Task: estimate the r2SCAN+rVV10 result for the removal of one surface atom as Si(g) on Si(111), with one OH on each top Si atom (1.15 nm² cell) (remark: not checked against measurements; an upper bound).
Answer: removal energy (at the easiest site found, with any ligands taken from the surface) 7.10 eV

Q: What does rev-vdW-DF2 give for an ordered monolayer of the phosphonic acid C4H11O3P (R-PO(OH)2 → RPO3H* + H*, R = butyl, H* on a surface anion) on unpassivated (110) face of rutile-structured SnO2 (2.33 molecules per nm², 1 per cell) (remark: this kind of calculation missed its lab check; sensitive to the slab's thickness; such tilts were far too large; protons moved, so the layer isn't quite the equation's product)?
A: The tilt of the tails from the surface normal is 86 degrees.

Task: estimate the r2SCAN with semicore states result for an O atom (bonded to 1 In and 2 Ga at 1.85 to 2.13 Å) in amorphous In-Ga oxide (In:Ga = 1:2) (defect-free, quenched sample 5) (remark: such values missed their lab check; a learned potential made the glass).
Answer: quadrupole coupling C_Q of ¹⁷O -5.12 MHz

Task: estimate the r2SCAN+rVV10 result for bare m-ZrO2(-111) with adsorbed SiH3Cl (coverage 0.75 per nm², intact) (remark: at best metastable, as a reacted form is lower in r2SCAN+rVV10).
Answer: shortest bond from adsorbate Cl to surface Zr 2.73 Å, shortest bond from adsorbate H to surface Zr 2.27 Å, shortest bond from adsorbate Si to surface O 1.68 Å, largest change in Si-Cl bond length on adsorption 0.218 Å and largest change in Si-H bond length on adsorption 0.170 Å

Q: What does LC-ωPBE-D3(BJ)/SMD//B3LYP-D4 give for the aqueous cleavage of the Zr-O bond of Zr(OH)3-OZr(OH)3 (a cluster model of ZrO2) by acid hydrolysis with H3O⁺ (1 further explicit water, etchant at 1 mol/L, hydrolysis) (remark: this method missed its lab check; a structure keeps a stray imaginary mode; includes the metal's uptake of water; the metal may hold too few waters; with so few waters the separated reactants lie too high, so the etchant seems too reactive; forms with a further bridge, which can be much lower, were left out)?
A: The Gibbs energy of the reactant complex relative to the separated reactants (25 °C) is -73.2 kJ/mol.

Q: What does r2SCAN molecular dynamics give for the recoil ejection of HfCl from the surface of a-HfO2 with OH at 6.7 per nm², then chlorine-substituted (Cl for OH, 3.3 per nm²) (kick along the outward normal to the group HfCl as a whole with ligands that it shared with its neighbours, which has 5 Hf-O, 1 Hf-Cl and 1 Cl-Hf bonds to the surface and whose Hf lies 3.39 Å below the highest atom, 1.19 nm² cell at 0 K, one trajectory after a recoil of 14.33 eV, the departing fragment being the kicked atoms with any ligands that hung on them, less any that have broken away) (remark: may be off, as the trajectory didn't conserve energy well; a learned potential made the glass)?
A: The greatest force pulling the departing fragment back is 7.64 eV/Å and the rise of the departing fragment at the greatest force is 0.75 Å.

Task: estimate the RPBE//r2SCAN+rVV10 result for the removal of one surface atom as TiF4(g) on SrO-ended tetragonal SrTiO3(001) after HF adsorption at 9.9 per nm² on the bare surface (1.21 nm² cell) (remark: not checked against measurements; a rebuilt layer, which a real surface needn't reach; an upper bound).
Answer: removal energy (at the easiest site found, with any ligands taken from the surface) 3.57 eV

Q: What does rev-vdW-DF2 give for the antiparallel AbbA BaaB stacking of bilayer GaSe-prototype InS (sites lettered from the bottom, anions in capitals) (remark: not checked against measurements)?
A: The interlayer spacing between the facing atomic planes is 2.981 Å, the interlayer shear mode of rigid layers is 14.2 cm-1 and the interlayer breathing mode of rigid layers is 27.6 cm-1.